DFT results

Within r²SCAN with spin–orbit coupling + Boltzmann transport with a constant relaxation time, L12 NbRu3 (#221) (r2SCAN-optimized geometry) (remark: the same calculation in r2SCAN missed its lab check on Hall coefficients for a constant mean free path) is found to have an ordinary R_H (295 K, B → 0) of 1.42 ×10⁻¹⁰ m³/C. the gas-phase dissociative ionization e⁻ + GaCl(OH) → Ga(OH)⁺ + Cl + 2 e⁻ was studied in B2GP-PLYP-D3(BJ)//ωB97X-D3(BJ) (remark: not checked against measurements), where its 0 K thermochemical threshold energy equals 11.69 eV. Zinc substituting for silicon (ZnSi) in zinc-blende Ge0.5Si0.5 (#216) (modeled as ordered, q = -2 defects at 1E20/cm³, no phonon scattering by electrons or holes) was studied in PBEsol (partly with r²SCAN force constants) + T-matrix and Boltzmann transport (remark: the same calculation in r2SCAN missed its lab check on dopants that give free carriers; the real, disordered material conducts heat much less well), where its average defect scattering rate of 0.5 THz phonons from the force-constant difference alone equals 0.013 ns⁻¹, its average defect scattering rate of 1 THz phonons from the force-constant difference alone equals 0.23 ns⁻¹, its average defect scattering rate of 1.5 THz phonons from the force-constant difference alone equals 1.6 ns⁻¹, its average defect scattering rate of 2 THz phonons from the force-constant difference alone equals 19 ns⁻¹, its average defect scattering rate of 3 THz phonons from the force-constant difference alone equals 67 ns⁻¹ and its average defect scattering rate of 4 THz phonons from the force-constant difference alone equals 49 ns⁻¹. Within PBE0-D3(BJ)//ωB97X-D3(BJ), the gas-phase dissociative ionization e⁻ + NiPr → iPr + N⁺ + 2 e⁻ (parent molecule: isopropylnitrene) (remark: not checked against measurements) is found to have a 0 K thermochemical threshold energy of 17.87 eV. an isolated pair of neutral Ba and Re atoms (lowest electronic state found) was studied in scalar-relativistic r²SCAN, where its highest occupied molecular orbital (HOMO) energy at r = 1.5 Å equals -4.37 eV, its highest occupied molecular orbital (HOMO) energy at r = 1.6 Å equals -3.76 eV, its highest occupied molecular orbital (HOMO) energy at r = 1.8 Å equals -2.95 eV, its highest occupied molecular orbital (HOMO) energy at r = 2 Å equals -3.35 eV, its highest occupied molecular orbital (HOMO) energy at r = 2.2 Å equals -3.54 eV and its highest occupied molecular orbital (HOMO) energy at r = 2.4 Å equals -3.41 eV. Within HSE06 on r²SCAN geometries, an O atom (bonded to 1 In and 3 Zn at 1.95 to 2.26 Å) in amorphous mixed oxide of indium, gallium and zinc in the atomic proportions 1:1:4 (pristine structure from quench run 4) (remark: such values missed their lab check; a learned potential made the glass) is found to have a nuclear quadrupole coupling constant C_Q of ¹⁷O of -2.26 MHz. Within HSE06 ΔSCF on r²SCAN+rVV10 geometries, an S atom (bonded to O and Si of the surface) of adsorbed atomic S on amorphous SiO2 with 4.1 OH groups/nm² (surface concentration Γ = 0.69 nm⁻²) (remark: its lab check passed, but had no case like this; one small patch, and a learned potential made the glass; the surface is metastable, as it has a lower form; a bond of the surface opens) is found to have a S 2p3/2 BE (vs. E_vac of the adsorbate-free surface, one-point calibration to experiment) of 169.97 eV. An O atom (bonded to 2 In and 1 Ga; 2.63 Å from the defect) at interstitial H (charge -1; as H on metal; nearest metals In at 1.8 Å, In at 2.0 Å, Ga at 2.1 Å, In at 2.6 Å and In at 3.5 Å) in amorphous mixed oxide of indium, gallium and zinc in the atomic proportions 4:2:3 was studied in LAK on r²SCAN geometries (remark: such values missed their lab check; a learned potential made the glass; usually not the lowest form at this charge), where its nuclear quadrupole coupling constant C_Q of ¹⁷O equals 5.10 MHz. Within r²SCAN+rVV10, an Al atom (bonded to O and 2 C, and to N of the surface) of intact adsorbed AlMe2(OiPr) on (0001)-oriented β-Si3N4 with surface concentrations of 6.0 × 10¹⁴ NH2/cm² and 6.0 × 10¹⁴ NH/cm² (surface concentration Γ = 0.67 nm⁻²) is found to have an Al–O bond length of 1.77 Å, an Al–C bond length of 1.98 Å, an Al(adsorbate)-N(surface) bond distance of 1.99 Å and a height above the topmost non-hydrogen atom of the adsorbate-free surface of 1.9 Å. Within RPBE//rev-vdW-DF2, the reaction Pt(Cp)* + H* → Pt* + CpH* on Si-terminated PtSi(011) (axes b < a < c) (remark: only an estimate, as no saddle converged) is found to have an activation barrier from reactants adsorbed at infinite separation of 1.40 eV. Within rev-vdW-DF2, the reaction Rh(acac)(CO)2* → Rh(acac)(CO)* + CO* on Rh(111) precovered with 6.4 CH3 per nm² (1.57 nm² cell, acac: acetylacetonate) is found to have a d(Rh–C) at the transition state for the bond being cleaved of 2.21 Å, an abs(ν_imag) at the TS, rigid slab of 30 cm-1, a total net Bader charge of the adsorbed species in the TS geometry of -0.54 e and a ZPE correction to E_a,fwd of -0.03 eV. Mo(CH2CHCH2)4 + O3 + H2 thermal ALD of Mo on an Mo(110) substrate, reactants dosed in the order listed (doses: 10 Pa for 2 s then 100 Pa for 10 s then 100 Pa for 10 s, with 5 s purges) was studied in a mean-field microkinetic model on optB88-vdW//rev-vdW-DF2 (worse than guessing on published processes) (remark: this model missed its lab check; the precursor already loosens a ligand as it lands; the model has no sink for the precursor's carbon, so any that stays limits growth; no sign that the precursor is stable; saturation is unsure, as dense layers rebuild the surface), where its ALD process window, max. temperature (50–400 °C scanned) equals 400 °C. Aluminum substituting for indium (AlIn) in bixbyite In2O3 (#206) (indium site of S6 point symmetry, charge q = +2, scattering from mobile carriers omitted, [defect] = 1 × 10²⁶ m⁻³) was studied in HSE06 (partly with r²SCAN force constants) + T-matrix and Boltzmann transport (remark: the same calculation in r2SCAN missed its lab check on dopants that give free carriers; the defect's scattering is probably a little low; rough, as an atom is too loosely held to be harmonic), where its mean defect-induced phonon scattering rate at 0.5 THz equals 3.9 ns⁻¹, its mean defect-induced phonon scattering rate at 1 THz equals 360 ns⁻¹, its mean defect-induced phonon scattering rate at 1.5 THz equals 49 ns⁻¹, its mean defect-induced phonon scattering rate at 2 THz equals 38 ns⁻¹, its mean defect-induced phonon scattering rate at 3 THz equals 110 ns⁻¹ and its mean defect-induced phonon scattering rate at 4 THz equals 110 ns⁻¹. CoCl(NH3)⁺ formation from gaseous CoCl2(NH3)⁺ by neutral loss of Cl was studied in ωB97M-V//ωB97X-D3(BJ) (remark: not checked against measurements), where its 0 K dissociation energy equals 1.69 eV. Within RPBE//rev-vdW-DF2, the reaction Ti(N(CH3)2)3(Cp)* → Ti(CH3NCH2)(N(CH3)2)2(Cp)* + H* on Si-terminated TiSi(210) (axes b < c < a) (remark: the reactant is unbound in this method, so this means little) is found to have a transition-state energy relative to the adsorbed reactant of 1.25 eV. the reaction Al(CH3)2Cl* + CuCl* → Al(CH3)2Cl2* + Cu* on Al-terminated θ-CuAl2(001) was studied in harmonic transition-state theory on r²SCAN+rVV10//rev-vdW-DF2 (remark: the same calculation in rev-vdW-DF2 missed its lab check on barriers; further bonds break past the saddle), where its log₁₀(k_1/s⁻¹), forward step, per site with θ = 1 for each adsorbed reactant, T = 200 °C equals 7.1, its log₁₀(k_1/s⁻¹), forward step, per site with θ = 1 for each adsorbed reactant, T = 300 °C equals 7.9 and its log₁₀(k_1/s⁻¹), forward step, per site with θ = 1 for each adsorbed reactant, T = 400 °C equals 8.6. Within HSE06 (relaxed in HSE06), F_i defect in amorphous In-Ga-Zn oxide, cation ratio In:Ga:Zn = 2:3:1 (fluoride site at q = -1, bond lengths F–Ga 1.88 Å and F–Zn 1.97 Å, E_F at the CBM, referenced to ½F2) (remark: a learned potential made the glass; not checked against measurements; one site in one model; includes a lasting rearrangement of the glass) is found to have a formation energy of the defect in the -1 charge state of -2.53 eV. Within RPBE//rev-vdW-DF2, the Al(C2H5)2F adsorbate on the Al/Rh-terminated RhAl(110) facet (remark: the same calculation in rev-vdW-DF2 missed its lab check) is found to have a ΔE_ads (negative for stable adsorption) of -0.65 eV and a ΔE_form (ref. Al(s), CH4(g), HF(g), H2(g)) of 1.29 eV. the gas-phase protolysis MoO2Cl2 + (CH3)3CNH2 → MoO2((CH3)3CNH)Cl + HCl was studied in PW6B95-D3(BJ)//ωB97X-D3(BJ) (remark: the same calculation in ωB97M-V missed its lab check on activation energies), where its enthalpy of activation at 298 K (singlet pathway, from separated reactants) equals 37.1 kJ mol⁻¹. HfO2:Ca (Pca2₁, 3.12% cation-site substitution, 1.56% of O sites vacant for charge balance) (lattice-matched to the polar phase's (111) plane under +1% biaxial strain, own minimum-energy orientation, cation disorder from a single Hf31CaO63 SQS) was studied in r²SCAN+rVV10, where its Bader charge of Ca (average) equals 1.58 e, its Bader charge of Hf (average) equals 2.73 e and its Bader charge of O (average) equals -1.37 e. Within B2GP-PLYP-D3(BJ)//ωB97X-D3(BJ), the reaction SbF2Cl(g) + e⁻ → SbFCl⁺(g) + F⁻(g) + e⁻ (remark: not checked against measurements) is found to have a 0 K thermochemical threshold energy of 9.83 eV. An O atom (bonded to 1 Ga and 2 Zn; 3.65 Å from the defect) at an O vacancy holding one H (charge +1; as H on metal; the missing O was bonded to 1 In and 2 Ga; nearest metals Ga at 1.8 Å, Ga at 1.8 Å, In at 2.2 Å, Zn at 3.4 Å and In at 3.4 Å) in a-InGaZnO4 at a low density of 5.53 g/cm³ was studied in HSE06 on r²SCAN geometries (remark: such values missed their lab check; a learned potential made the glass), where its nuclear quadrupole coupling constant C_Q of ¹⁷O equals 4.72 MHz. Within B3LYP-D4/C-PCM, the second intermediate in the aqueous cleavage of the Si-N bond of Si(NHSiH3)2F-NHSiH3 (a cluster model of silicon nitride) by HF with H3O⁺ (3 further explicit waters, etchant at 1 mol/L, its parts already together, associative path; at this point: adduct) is found to have an internuclear distance of the scissile Si–N bond to the leaving group of 1.717 Å. Within r²SCAN+rVV10, tetragonal (P42/nmc) ZrO2 with Ga on 3.12% of the cation sites and Ta on 3.12% of the cation sites (stress-free, one quasi-random Zr30GaTaO64 cell) is found to have an effective coordination number around O of 3.2 and an average bond length l_av of O of 2.133 Å.